Calculated properties

| crystal | system | method | ΔE_sub [eV] |
|---|---|---|---|
| monoclinic lanthanum orthotantalate | Ba-for-La substitution (Ba_La), 1 in every 4 substituted | GGA-PBEsol | 4.24 |